At the LDA level, FeCoNi2 (P4mm) shows a density of states within about 0.2 eV of the Fermi level of 1.072 states/eV per atom, a mean Fermi velocity of 2.689 10⁵ m/s, a spin polarisation near the Fermi level of -57.60 % and a largest spin moment on one atom of 2.396 μB. According to PBEsol, monoclinic zirconium dioxide(001) surface (8.0 Å thick film) has an ionization potential of 7.16 eV. According to PET-OMAD-S (machine-learned potential), GaAl₂ (Immm, #71) has a volume of 16.5 Å³/atom. According to PBE, ordered In₀.₅Ga₀.₅P₀.₅As₀.₅ (P3m1, #156) has a volume of 25.1 Å³/atom.